Calculated properties

Q: What does r2SCAN+rVV10 with independent particles and HSE06's gap give for Cu6W5S10I6 (space group P1) (gap: HSE06, wavelength: 589, thickness: 500)?
A: The difference in optical absorption threshold between polarizations is 0.14 eV, the α at λ = 589 nm is 0.02 per μm, the theoretical maximum solar cell efficiency for a film 500 nm thick is 8.9 % and the electronic contribution to the relative permittivity at the independent-particle level is 7.53.

Q: What does r2SCAN+rVV10 give for BaAl2Te4 (space group P4/nbm)?
A: The electron effective mass is 0.33 m0.

Task: estimate the r2SCAN, of the electrons alone, at long wavelengths result for cubic K2LiAlF6 (space group Fm-3m).
Answer: refractive index n 1.420 and optical birefringence 0.000
Experiment gives K2LiAlF6 (phase not stated) a refractive index of 1.391 (at 589 nm, middle principal value).

Q: What does r²SCAN give for BNH2 (space group R3m)?
A: The magnetic moment is 0.00 μB per atom.

Q: What does r2SCAN+rVV10 give for alpha-CrO(OH) (space group R3m)?
A: The D_calc is 4.13 g/cm^3, the energy relative to competing phases is 19 meV atom⁻¹ and the E_coh is 4.91 eV per atom.
Experimentally, CrO(OH) (bracewellite, Pnma) has a density of 4.47 g/cm³ (single crystal).

Task: estimate the r2SCAN, from the optical spectrum result for LiCuSb (space group P4/nmm).
Answer: Drude plasma frequency 5.44 eV

Q: What does optB86b-vdW give for MgAl2Sb2Se4 (space group P-3m1)?
A: The formation energy from the elements is -0.73 eV per atom.

Task: estimate the r²SCAN result for Li2IrAs (space group F-43m).
Answer: D_calc 9.00 g/cm^3, energy relative to competing phases 175 meV atom⁻¹, E_coh 3.74 eV per atom and electronic density of states at the Fermi level N(EF) 0.49 per eV per atom

Q: What does r²SCAN give for Y2CoRhB4 (space group Pmn21)?
A: The magnetic moment is 0.00 μB per atom.

Q: What does r2SCAN+rVV10 give for Hg2NI (space group Fd-3m)?
A: The electron effective mass is 0.22 m0.

Task: estimate the DD-r2SCANH with spin-orbit coupling result for NaSr2SbS4 (space group Cm).
Answer: calculated VBM–CBM gap 2.49 eV

Task: estimate the r2SCAN, of the electrons alone result for CuSc(CN2)2 (space group R-3m).
Answer: optical birefringence 0.719 and refractive index n 2.263